ruthenium substituted for aluminum at the (101)[010] symmetrical tilt grain boundary in theta-CuAl2, substitutional at an Al site 2.4 Å from the GB plane, one solute per 0.92 nm² by r²SCAN (remark: not checked against measurements; a lower structure of the clean boundary exists) → bulk-to-segregation-site energy difference for the solute, substitutional in bulk CuAl2 as reference (negative = exothermic segregation) -0.21 eV